RPBE predicts that Cu at the Σ11 (332)[1-10] symmetric tilt grain boundary in bcc Mo (one solute atom per 0.93 nm²) (remark: only its sign in r2SCAN was checked against measurements) has a ΔW$_{sep}$ per solute atom (Rice-Wang), solute at the most stable site of either fracture surface, negative for embrittlement of -0.48 eV.